DFT results

Compound & Space group & Functional & Volumetric mass density [g/cc] & Energy relative to the most stable decomposition products [meV per atom] & Cohesive energy [eV/atom] & Fermi-level density of states [per eV per atom] \\
\hline
Mn₃ClF & P3m1 & r2SCAN meta-GGA & 4.23 & 280 & 3.45 & 0.28 \\